Simulation summary

a-Ga-Zn-O (cation ratio Ga:Zn = 2:1), Zn atom (bonded to 4 O; 3.47 Å from the defect) at interstitial H (charge +1; as a hydroxyl; nearest metals Ga at 2.4 Å, Ga at 2.5 Å, Zn at 2.5 Å, Ga at 2.6 Å and Ga at 3.4 Å)
functional: HSE06 on r2SCAN geometries
remark: such values missed their lab check; a learned potential made the glass; includes a lasting rearrangement of the glass; the sign means little, as η is near 1
⁶⁷Zn NMR quadrupolar coupling parameter C_Q: -26.6 MHz

amorphous In-Zn oxide (In:Zn = 1:5), Zn atom (bonded to 4 O; 3.74 Å from the defect) at interstitial H (charge +1; as a hydroxyl; nearest metals Zn at 2.3 Å, Zn at 2.4 Å, Zn at 2.5 Å, Zn at 2.6 Å and Zn at 3.1 Å)
functional: LAK on r2SCAN geometries
remark: such values missed their lab check; a learned potential made the glass
⁶⁷Zn NMR quadrupolar coupling parameter C_Q: 15.8 MHz

a-In-Zn-O (cation ratio In:Zn = 1:1), Zn atom (bonded to 4 O; 3.70 Å from the defect) at an O vacancy (charge 0; the missing O was bonded to 2 In and 2 Zn; nearest metals Zn at 1.7 Å, In at 1.8 Å, In at 2.1 Å, Zn at 2.3 Å and Zn at 3.0 Å)
functional: HSE06 on r2SCAN geometries
remark: such values missed their lab check; a learned potential made the glass
⁶⁷Zn NMR quadrupolar coupling parameter C_Q: 23.9 MHz

amorphous In-Ga-Zn-O (In:Ga:Zn = 1:3:6), Zn atom (bonded to 4 O; to 5 O without the defect; 2.68 Å from the defect) at an O vacancy holding two H (charge 0; as two H on metals; the missing O was bonded to 1 Ga and 3 Zn; nearest metals Ga at 1.6 Å, Zn at 2.1 Å, Zn at 2.2 Å, Zn at 2.7 Å and Zn at 3.4 Å)
functional: DFT (r2SCAN)
remark: such values missed their lab check; a learned potential made the glass
⁶⁷Zn NMR quadrupolar coupling parameter C_Q: 16.8 MHz
quadrupolar asymmetry parameter ηQ: 0.02

amorphous In-Ga-Zn oxide (In:Ga:Zn = 2:1:2), Zn atom (bonded to 4 O; 3.25 Å from the defect) at an O vacancy with one H 2.3 Å away (charge -1; as H on metal; the missing O was bonded to 2 In and 1 Zn; the metals nearest to the vacant site are In at 1.6 Å, In at 1.8 Å, Zn at 2.3 Å, Zn at 2.8 Å and Zn at 3.3 Å)
functional: LAK on r2SCAN geometries
remark: such values missed their lab check; a learned potential made the glass; metals trap two of the electrons, and in HSE06 such forms are almost never as stable as charge +1; the sign means little, as η is near 1
⁶⁷Zn NMR quadrupolar coupling parameter C_Q: 19.3 MHz

a-Ga-Zn-O (cation ratio Ga:Zn = 1:2), Zn atom (bonded to 5 O; to 4 O without the defect; 3.77 Å from the defect) at interstitial H (charge -1; as H on metal; nearest metals Ga at 1.5 Å, Ga at 2.6 Å, Zn at 2.9 Å, Zn at 3.0 Å and Ga at 3.1 Å)
functional: HSE06 on r2SCAN geometries
remark: such values missed their lab check; a learned potential made the glass; usually not the lowest form at this charge; includes a lasting rearrangement of the glass
⁶⁷Zn NMR quadrupolar coupling parameter C_Q: -23.4 MHz

a-Ga-Zn-O (cation ratio Ga:Zn = 1:5), Zn atom (bonded to 4 O; 3.26 Å from the defect) at an O vacancy holding one H (charge -1; as H on metal; the missing O was bonded to 1 Ga and 3 Zn; nearest metals Ga at 1.7 Å, Zn at 1.8 Å, Zn at 2.3 Å, Zn at 2.6 Å and Zn at 3.1 Å)
functional: LAK on r2SCAN geometries
remark: such values missed their lab check; a learned potential made the glass; it may ionize in a larger cell; metals trap two of the electrons, and in HSE06 such forms are almost never as stable as charge +1
⁶⁷Zn NMR quadrupolar coupling parameter C_Q: 20.4 MHz

amorphous In-Ga-Zn-O (In:Ga:Zn = 1:1:4), Zn atom (bonded to 4 O; 3.91 Å from the defect) at an O vacancy holding one H (charge -1; as H on metal; the missing O was bonded to 1 In and 2 Zn; nearest metals Zn at 1.6 Å, Zn at 1.8 Å, In at 1.8 Å, Zn at 2.8 Å and In at 2.9 Å)
functional: DFT (r2SCAN)
remark: such values missed their lab check; a learned potential made the glass; metals trap two of the electrons, and in HSE06 such forms are almost never as stable as charge +1
⁶⁷Zn NMR quadrupolar coupling parameter C_Q: -12.7 MHz
quadrupolar asymmetry parameter ηQ: 0.83